Simulation summary

At the GGA-PBEsol level, orthorhombic Zn5Se4Te (space group Immm) shows a cell volume per atom of 19.2 A^3/atom. According to rev-vdW-DF2, rhombohedral Sn2PSe2 (space group R-3m) (+0.8% axial strain in the [11-20] direction) has a cell volume per atom of 24.6 A^3/atom.